Calculated properties

## diamond (carbon), substitutional Pd (Pd_{C}), spin state with total moment 3 μB for defect charge -1 and 2 μB for defect charge -2
DFT-HSE06 results
remark: such barriers missed their lab check, and real ones can be far lower
classical capture barrier from the configuration-coordinate curves (electron capture at charge -1): 0.00 eV
Marcus capture barrier (electron capture at charge -1): 0.00 eV

## gallium arsenide, Sb dopant on a Ga site (Sb_{Ga}), spin state with total moment 1 μB for defect charge +1 and 0 μB for defect charge 0
HISS results
remark: such barriers missed their lab check, and real ones can be far lower
classical capture barrier from the configuration-coordinate curves (electron capture at charge +1): 0.14 eV
Marcus capture barrier (electron capture at charge +1): 0.07 eV
classical capture barrier from the configuration-coordinate curves (hole capture at charge 0): 2.15 eV
Marcus capture barrier (hole capture at charge 0): 2.12 eV

## low quartz (silica), H–S defect pair (Hᵢ–S_{O}), N↑ − N↓ equivalent to 1 μB at q = 0 and 0 μB at q = -1, higher-lying local minimum at q = -1
DFT-r2SCAN results
remark: one charge is never the lowest (negative U); one vibration describes it poorly; such barriers missed their lab check, and real ones can be far lower
classical capture barrier from the configuration-coordinate curves (electron capture at charge 0): 0.00 eV
Marcus capture barrier (electron capture at charge 0): 0.00 eV

## monoclinic gallium oxide, vacancy–Ti defect pair (Vac_{O}–Ti_{Ga}), mean bond lengths 2.00 Å to the 6 O neighbours of the Ga site and 1.87 Å to the 3 Ga neighbours of the O site, net magnetization 1 μB at charge +2 and 0 μB at charge +1, metastable configuration of charge +2
DFT-HSE06 results
remark: one charge is never the lowest (negative U); the pair isn't bound at some charges; the host also self-traps holes; such barriers missed their lab check, and real ones can be far lower
classical capture barrier from the configuration-coordinate curves (hole capture at charge +1): 0.04 eV
Marcus capture barrier (hole capture at charge +1): 0.02 eV

## baddeleyite-type hafnium oxide, Zr–La defect pair (Zr_{Hf}–La_{Hf}), spin state with total moment 1 μB for defect charge 0 and 0 μB for defect charge -1
DFT-HSE06 results
remark: the host also self-traps holes; from an extrapolated curve; such barriers missed their lab check, and real ones can be far lower
classical capture barrier from the configuration-coordinate curves (hole capture at charge -1): 0.03 eV
Marcus capture barrier (hole capture at charge -1): 0.06 eV

## α-alumina, Fe in an interstitial position (Feᵢ), spin state with total moment 3 μB for defect charge +1 and 2 μB for defect charge 0
HISS results
remark: such barriers missed their lab check, and real ones can be far lower
classical capture barrier from the configuration-coordinate curves (electron capture at charge +1): 0.06 eV
Marcus capture barrier (electron capture at charge +1): 0.05 eV

## antiferrodistortive strontium titanate, Tc dopant on a Ti site (Tc_{Ti}), spin state with total moment 0 μB for defect charge +3 and 1 μB for defect charge +2
HISS results
remark: depends on the cell's size; may include a distortion of the host itself; from an extrapolated curve; such barriers missed their lab check, and real ones can be far lower
classical capture barrier from the configuration-coordinate curves (electron capture at charge +3): 1.04 eV

## diamond cubic Si (Fd-3m), Sb on Si's site next to Te on Si's site, net spin 0 μB at charge +1 and 1 μB at charge 0
DFT-r2SCAN results
remark: it has rearranged away from the named sites; depends on the cell's size; from an extrapolated curve; such barriers missed their lab check, and real ones can be far lower
classical capture barrier from the configuration-coordinate curves (electron capture at charge +1): 0.02 eV